## AlMe2Cl adsorbed on bare monoclinic WO3(001), coverage 0.92 per nm², reacted: split into AlCH3Cl (on O and W) and CH3 (on O), 1 Al-C bond opened
rev-vdW-DF2//r2SCAN+rVV10 results
remark: not checked against measurements; electrons probably enter the slab's conduction band, so it's sensitive to the cell and method; counts from the monomer, though the vapour can be largely dimers; other products may be lower
reactive adsorption energy from the gas (negative if exothermic): -2.50 eV

## CH2 on clean Rh(111), coverage 1.01 per nm², reacted: split into CH (on Rh) and H (on Rh), 1 C-H bond opened
r2SCAN+rVV10 results
remark: this method missed its lab check; other products may be lower
reactive adsorption energy from the gas (negative if exothermic): -4.86 eV

## ZnMe2 adsorbed on bare Si(100), with buckled dimers (p(2×2)), coverage 0.85 per nm², reacted: split into ZnCH3 (on Si) and CH3 (on Si), 1 Zn-C bond opened
HSE06-D3//r2SCAN+rVV10 results
remark: the same calculation in r2SCAN+rVV10 missed its lab check
reactive adsorption energy from the gas (negative if exothermic): -2.92 eV

## SiH2I2 adsorbed on bare Ge(100), with buckled dimers (p(2×2)), coverage 0.78 per nm², reacted: split into SiH2I (on Ge) and I (on Ge), 1 I-Si bond opened
RPBE-D3//r2SCAN+rVV10 results
remark: the same calculation in r2SCAN+rVV10 missed its lab check
reactive adsorption energy from the gas (negative if exothermic): -1.95 eV

## RuCpEt(CO)2 adsorbed on bare θ-TaN(0001), ending in Ta, coverage 1.12 per nm², reacted: split into RuC7H5O2 (on Ta) and C2H5 (on Ta), 1 Ru-C bond opened
rev-vdW-DF2 results
remark: the same calculation in r2SCAN+rVV10 missed its lab check; the surface is metastable, as it has a lower form; other products may be lower
reactive adsorption energy from the gas (negative if exothermic): -7.56 eV

## PH3 on clean Co(0001), coverage 1.19 per nm², reacted: split into PH2 (on Co) and H (on Co), 1 P-H bond opened
r2SCAN+rVV10 results
remark: this method missed its lab check; other products may be lower
reactive adsorption energy from the gas (negative if exothermic): -2.16 eV

## Ga2Cl6 on clean Cu(111), coverage 1.14 per nm², reacted: split into Ga2Cl3 (on Cu) and 3 × Cl (on Cu), 4 Ga-Cl bonds opened
vdW-DF2 results
remark: the same calculation in r2SCAN+rVV10 missed its lab check; other products may be lower
reactive adsorption energy from the gas (negative if exothermic): -1.90 eV

## HBr precursor or reactant on an unpassivated β-Si3N4(0001) surface, coverage 0.67 per nm², reacted: split into Br (on Si) and H (on N), 1 Br-H bond opened
r2SCAN+rVV10 results
remark: not checked against measurements; the surface is metastable, as it has a lower form; other products may be lower
reactive adsorption energy from the gas (negative if exothermic): -3.55 eV

## C2H4 on CH3-passivated amorphous SiO2 with 4.1 Si-bound CH3 groups per square nanometre, coverage 0.69 per nm², reacted: C3H7 (with CH3 from the surface, on Si)
r2SCAN+rVV10 results
remark: not checked against measurements; one small patch, and a learned potential made the glass; other products may be lower
reactive adsorption energy from the gas (negative if exothermic): -1.22 eV

## NF3/Si0.5Ge0.5(100) adsorption system, clean p(2×2) substrate with buckled dimers, coverage 0.82 per nm², reacted: split into NF (on Ge and Si), F (on Si) and F (on Ge), 2 F-N bonds opened
rev-vdW-DF2//r2SCAN+rVV10 results
remark: the same calculation in r2SCAN+rVV10 missed its lab check; one random arrangement of the alloy; other products may be lower
reactive adsorption energy from the gas (negative if exothermic): -7.16 eV

## CF adsorbed on amorphous Al2O3 with 7.2 OH per nm², coverage 0.90 per nm², reacted: split into C (on O) and F (on Al), 1 C-F bond opened
r2SCAN+rVV10 results
remark: not checked against measurements; one small patch, and a learned potential made the glass; the surface is metastable, as it has a lower form; other products may be lower
reactive adsorption energy from the gas (negative if exothermic): -2.46 eV

## Si(nPr)Cl3 adsorbed on bare Cu2O(111), coverage 0.81 per nm², reacted: split into SiC3H7Cl2 (on Cu and O) and Cl (on Cu), 1 Si-Cl bond opened
RPBE-D3//r2SCAN+rVV10 results
remark: not checked against measurements; other products may be lower
reactive adsorption energy from the gas (negative if exothermic): -2.44 eV

## B2H6/NiAl(110) adsorption system with a bare substrate, coverage 1.08 per nm², reacted: split into B2H5 (on Al and Ni) and H (on Ni), 2 B-H bonds opened
RPBE results
remark: the same calculation in r2SCAN+rVV10 missed its lab check; other products may be lower
reactive adsorption energy from the gas (negative if exothermic): -0.54 eV

## CF adsorbed on amorphous HfO2 with 6.7 OH per nm², coverage 0.84 per nm², reacted: split into CO (with O from the surface, on Hf) and F (on Hf), 1 C-F bond opened
ωB97M-V//r2SCAN+rVV10 results
remark: not checked against measurements; one small patch, and a learned potential made the glass; other products may be lower
reactive adsorption energy from the gas (negative if exothermic): -2.90 eV

## WOCl4 adsorbed on Ir(111), with a quarter layer of O in fcc hollows (2×2), coverage 0.98 per nm², reacted: split into WOCl3 (on Ir and O) and Cl (on Ir), 1 W-Cl bond opened
rev-vdW-DF2 results
remark: not checked against measurements; other products may be lower
reactive adsorption energy from the gas (negative if exothermic): -2.62 eV

## AlHMe2 adsorbed on bare CoSi2(111), ending in a Si-Co-Si trilayer, coverage 0.91 per nm², reacted: split into AlCH3 (on Co and Si), H (on Co and Si) and CH3 (on Si), 1 Al-H and 1 Al-C bonds opened
rev-vdW-DF2 results
remark: not checked against measurements; counts from the monomer, though the vapour can be largely dimers; other products may be lower
reactive adsorption energy from the gas (negative if exothermic): -3.03 eV

## SiHCl3 on clean Ni(111), coverage 1.20 per nm², reacted: split into SiCl2 (on Ni), H (on Ni) and Cl (on Ni), 1 Si-H and 1 Si-Cl bonds opened
rev-vdW-DF2 results
remark: the same calculation in r2SCAN+rVV10 missed its lab check; other products may be lower
reactive adsorption energy from the gas (negative if exothermic): -2.50 eV

## SiMe3Cl adsorbed on bare monoclinic ZrO2(-111), coverage 0.75 per nm², reacted: split into SiC3H9 (on O) and Cl (on Zr), 1 Si-Cl bond opened
HSE06-D3//r2SCAN+rVV10 results
remark: not checked against measurements; other products may be lower
reactive adsorption energy from the gas (negative if exothermic): -2.67 eV

## SiH4/IrO2(110) adsorption system with a bare substrate, coverage 0.83 per nm², reacted: split into SiH2 (on Ir and O), H (on O) and H (on Ir), 2 Si-H bonds opened
rev-vdW-DF2 results
remark: the same calculation in r2SCAN+rVV10 missed its lab check; the thin slab distorts; other products may be lower
reactive adsorption energy from the gas (negative if exothermic): -4.33 eV

## NF3 adsorbed on hydroxylated wurtzite ZnO(10-10), with 3.0 terminal OH, 3.0 bridging OH and 3.0 H2O per nm², coverage 0.75 per nm², reacted: split into NO (with O from the surface, unbound), 2 × F (unbound) and F (on Zn), 3 F-N bonds opened
rev-vdW-DF2//r2SCAN+rVV10 results
remark: not checked against measurements; other products may be lower
reactive adsorption energy from the gas (negative if exothermic): -3.73 eV

## PH3 adsorbed on bare β-Mo2N(001), coverage 0.69 per nm², reacted: split into PH (on Mo) and 2 × H (on Mo), 2 P-H bonds opened
rev-vdW-DF2 results
remark: the same calculation in r2SCAN+rVV10 missed its lab check; the surface is metastable, as it has a lower form; other products may be lower
reactive adsorption energy from the gas (negative if exothermic): -3.20 eV

## SiMe3(NHSiMe3) adsorbed on bare Pt(111), coverage 0.94 per nm², reacted: split into Si2C5H16N (on Pt) and CH3 (on Pt), 1 Si-C bond opened
rev-vdW-DF2 results
remark: the same calculation in r2SCAN+rVV10 missed its lab check; other products may be lower
reactive adsorption energy from the gas (negative if exothermic): -2.07 eV

## NH3 on a GaAs(110) slab terminated by one OH per top Ga atom and one H per top As atom, coverage 0.74 per nm², reacted: NH4 (with H from the surface, unbound)
HSE06-D3//r2SCAN+rVV10 results
remark: not checked against measurements; the surface is metastable, as it has a lower form; other products may be lower
reactive adsorption energy from the gas (negative if exothermic): -1.34 eV

## SiH4 adsorbed on bare Ti(0001), coverage 0.84 per nm², reacted: split into SiH (on Ti) and 3 × H (on Ti), 3 Si-H bonds opened
rev-vdW-DF2 results
remark: the same calculation in r2SCAN+rVV10 missed its lab check; the program warned about an electronic state
reactive adsorption energy from the gas (negative if exothermic): -4.42 eV